DFT results

Formula & Space group & System & Method & Remark & Result \\
\hline
TaRh2 & Cmmm & +1.5% biaxial strain in the (100) plane & r2SCAN & doubtful & strain-induced change in total energy 7.283 meV/atom \\
SrMoF6 & R-3m & - & r2SCAN & - & magnetic moment per atom 0.25 μ_B/atom \\
C6H12N2PdS4 & P-1 & at 4.5 GPa & EV93 & doubtful & electron effective mass 1.40 mₑ \\
rhombohedral CoNi & R-3m, rhombohedral & - & PBEsol & - & enthalpy of formation 0.01 eV/atom \\
trigonal Hg4Zn2S3Te3 & P3m1, trigonal & at 3 GPa & SOGGA & - & V/N 26.0 Å³/atom \\
PtAu4Zn4 & I4/mmm & - & PET-MAD-S 1.6 (machine-learned potential) & - & V/N 15.7 Å³/atom \\
monoclinic C4H10N2Se4 & P2_1/c, monoclinic & - & HSE06+D3(BJ) & - & V/N 11.7 Å³/atom \\
tetragonal YLa2O4Cl & P4/mmm, tetragonal & - & SOGGA & - & enthalpy of formation -3.30 eV/atom \\